Computed values

Mg-Ru-Zn compound MgRuZn$_{6}$ (C2/m, monoclinic) | r²SCAN | formation energy -0.10 eV atom⁻¹
SnBiSb (tin bismuth antimonide) (P3m1, trigonal) | r2SCAN+rVV10 | formation energy 0.05 eV atom⁻¹
Y-In-Al compound Y$_{5}$InAl$_{2}$ (I4/mcm, tetragonal) | r²SCAN | formation energy -0.45 eV atom⁻¹
Sr-Mg-Bi compound SrMg$_{5}$Bi$_{4}$ (P-3m1, trigonal) | r2SCAN+rVV10 | formation energy -0.53 eV atom⁻¹
LaPdCuGe$_{2}$ (lanthanum palladium copper germanide) (I-4m2, tetragonal) | r²SCAN | formation energy -0.74 eV atom⁻¹
Zn7GaAl4 (P-3m1) | r²SCAN | formation energy 0.04 eV atom⁻¹
Cs$_{2}$AgSnCl$_{6}$ (cesium silver tin chloride) (I4/mmm, tetragonal) | r2SCAN+rVV10 | formation energy -1.64 eV atom⁻¹
Y-Zn-In compound Y$_{2}$ZnIn (P4/mmm, tetragonal) | r²SCAN | formation energy -0.52 eV atom⁻¹
Mg-Ni-Ga compound MgNi$_{2}$Ga (P4/mmm, tetragonal) | r²SCAN | formation energy -0.28 eV atom⁻¹
Zr-Ru-Ir compound Zr$_{5}$Ru$_{4}$Ir (P4/mmm, tetragonal) | r²SCAN | formation energy -0.75 eV atom⁻¹
Co$_{4}$Hf$_{3}$Ge$_{2}$Si$_{2}$ (Immm, orthorhombic) | r²SCAN | formation energy -0.67 eV atom⁻¹
Sr6RhPt (Amm2) | r2SCAN+rVV10 | formation energy -0.33 eV atom⁻¹
Ac2InSbO7 (Imma) | r²SCAN | formation energy -2.69 eV atom⁻¹
Rb$_{3}$DySc$_{2}$Te$_{6}$ (rubidium dysprosium scandium telluride) (C2/m, monoclinic) | r2SCAN+rVV10 | formation energy -1.53 eV atom⁻¹
Li3PmHo2Te6 (C2/m) | r2SCAN+rVV10 | formation energy -1.52 eV atom⁻¹
AcMoO$_{4}$ (actinium molybdenum oxide) (I4$_{1}$/a, tetragonal) | r2SCAN+U | formation energy -2.85 eV atom⁻¹
La5Ga2As (I4/mcm) | r²SCAN | formation energy -0.78 eV atom⁻¹
HgSn2Br4 (Cc) | r2SCAN+rVV10 | formation energy -0.63 eV atom⁻¹
HfZrFeSi$_{2}$ (hafnium zirconium iron silicide) (C2/m, monoclinic) | r²SCAN | formation energy -0.76 eV atom⁻¹
La3Pt5 (C2/m) | r²SCAN | formation energy -1.10 eV atom⁻¹
Ca$_{2}$Cu$_{3}$P$_{4}$ (calcium copper phosphide) (Ibam, orthorhombic) | r²SCAN | formation energy -0.73 eV atom⁻¹
C$_{20}$H$_{20}$N$_{4}$O$_{18}$Tb$_{2}$ (P-1, triclinic) | r2SCAN+rVV10 | formation energy -0.92 eV atom⁻¹
LaPd2PtGe (I4mm) | r²SCAN | formation energy -0.92 eV atom⁻¹
InSb$_{3}$Te$_{6}$ (P2$_{1}$/m, monoclinic) | r2SCAN+rVV10 | formation energy -0.13 eV atom⁻¹
Cs$_{2}$CdNp$_{2}$S$_{6}$ (cesium cadmium neptunium sulfide) (C2/m, monoclinic) | r2SCAN+rVV10 | formation energy -1.59 eV atom⁻¹
CsNa$_{2}$LiH$_{4}$ (cesium sodium lithium hydride) (Cmcm, orthorhombic) | r²SCAN | formation energy -0.29 eV atom⁻¹
Sr-Cu-Sn compound SrCuSn$_{2}$ (Cmcm, orthorhombic) | r²SCAN | formation energy -0.47 eV atom⁻¹
ZnO (zinc oxide) (I4/m, tetragonal) | r²SCAN | formation energy -1.52 eV atom⁻¹; vs experimental value: ZnO (zincite, P63mc): formation enthalpy -348.28 kJ/mol (298 K)
Ti2IrPdGa2 (P-6m2) | r²SCAN | formation energy -0.74 eV atom⁻¹
RbBiIF3 (C2/m) | r²SCAN | formation energy -2.31 eV atom⁻¹
NbMo14Al (Cmmm) | r²SCAN | formation energy -0.03 eV atom⁻¹
Hf-Ta-Mn compound HfTa$_{5}$Mn$_{4}$ (P4/mmm, tetragonal) | r²SCAN | formation energy -0.06 eV atom⁻¹